Compound  Space group  Functional  Eg^dir − Eg (DD-r2SCANH) [eV]
KBH4  No. 216  DD-r2SCANH  0.00
Li2MgO2  P-3m1  DD-r2SCANH  0.00
β′-MoO3  -  DD-r2SCANH with spin-orbit coupling  0.00
MgZn2Be2Se5  No. 5  DD-r2SCANH with spin-orbit coupling  0.00
BeClF  Cc  DD-r2SCANH  0.41
BaBPO5  No. 152  DD-r2SCANH with spin-orbit coupling  0.00
Li2SiO3  No. 36  DD-r2SCANH  0.35
NaHPO3F  No. 9  DD-r2SCANH  0.11
CaAl2Si2O8  P-3c1  DD-r2SCANH  0.00
Ba3SiO3  No. 125  DD-r2SCANH with spin-orbit coupling  0.00
BiSeBr  No. 62  DD-r2SCANH with spin-orbit coupling  0.07
ZnHfN2  P63mc  DD-r2SCANH with spin-orbit coupling  0.65
CsPt2Se3  No. 166  DD-r2SCANH with spin-orbit coupling  0.00
CsPaS3  No. 221  DD-r2SCANH with spin-orbit coupling  0.00
BeP2O6  No. 14  DD-r2SCANH  0.03
BaTiWO6  No. 182  DD-r2SCANH with spin-orbit coupling  0.36
AgCuBr2  No. 122  DD-r2SCANH with spin-orbit coupling  0.00
MgC2  P42/mnm  DD-r2SCANH  0.18
Li2O  Fm-3m  DD-r2SCANH  0.53
ZnBe2O3  No. 36  DD-r2SCANH with spin-orbit coupling  0.02
KAsO2  No. 57  DD-r2SCANH with spin-orbit coupling  0.08
Cs2UO4  I4/mmm  DD-r2SCANH with spin-orbit coupling  0.43
Pb2BiSbO6  No. 146  DD-r2SCANH with spin-orbit coupling  0.50
PaO2F  R-3m  DD-r2SCANH with spin-orbit coupling  0.17